Compound, Symmetry, System, Theory, Remark, Result
PdSe (palladium(II) selenide), No. 131, "(101) surface plane, slab thickness = 12.7 Å", HSE06 hybrid DFT, doubtful: it includes the strain energy of another functional's geometry, surface energy per unit area 0.56 J m⁻²
Ca2ZnGa4Al3, No. 115, -, r2SCAN meta-GGA, -, DOS within ~0.4 eV of E_F 0.197 states/eV per atom
Ga6AlAs5Sb2, P1, "Se substituting for Sb (next to 3 Al and 1 Ga), 1 in 6", DFT (PBEsol), doubtful, energy of substitution -0.85 eV
Ta2Nb5, -, "(0001) film, parent-cubic {111} orientation, thickness of about 13 Å, with replacement of the outermost tantalum by vanadium", HSE06 hybrid DFT, doubtful: the result may owe much to the strain of another method's geometry, net magnetic moment μ 0.18 μB per atom
V5W2Cr, No. 139, "(100) surface plane, slab thickness = 8.5 Å", r2SCAN meta-GGA, -, avg. NN distance r_NN 2.490 Å; film thickness measured between the outermost atomic centers 6.324 Å; shortest nearest-neighbor distance 2.364 Å
VBiO3, No. 62, -, HSE12, -, maximum atom-resolved spin moment 1.668 μB
Ca2MnSbO6, P21/m, "Fe substituting for Mn, 1 in 4", r2SCAN meta-GGA, not the ground state, net spin magnetic moment per cell 17 μB; maximum atom-resolved spin moment 4.013 μB
beta-Sr2SiO4, P21/c, "Ge substituting for O (site 3 of 4), 1 in 16", HSE06 hybrid DFT, doubtful: a label or description may not fit the structure that was computed, average distance from the impurity site to its closest neighbour 2.081 Å
Mo4S5Se2Te, -, sheet, HSEsol, "doubtful: the step to a band edge, which was taken from another method's bands, may not hold here", ionization potential 5.82 eV
ZrWO4, No. 141, "neutral Zr interstitial, 24-atom supercell", r2SCAN meta-GGA, -, maximum host-atom displacement 2.401 Å
Ti2PdCu2, P4/nmm, "neutral Ti-on-Pd antisite, 40-atom cell", r²SCAN+D3(BJ), -, DOS within ~0.4 eV of E_F 0.644 states/eV per atom
TaRuRh2, No. 123, "Pt on the Ru site, on 1 of 8 sublattice sites", r²SCAN+SOC, -, DOS within ~0.4 eV of E_F 0.683 states/eV per atom
In7GaSe5S3, -, "Ge substituting for In (site 1 of 7) in a sheet, 1 in 14", DFT (PBEsol), -, energy of substitution 1.37 eV
CaYAuGe, F-43m, "Ga substituting for Ge, 1 in 8", PET-OMat-S (machine-learned potential), -, energy of substitution 0.27 eV
NiCu, P63/mmc, -, HSE06 hybrid DFT, -, DOS within ~0.2 eV of E_F 0.485 states/eV per atom; mean magnitude of the group velocity on the Fermi surface 6.041 10⁵ m/s
YRh2Zn3, P6/mmm, "neutral Zn vacancy, 36-atom cell", GAM, -, DOS within ~0.4 eV of E_F 0.708 states/eV per atom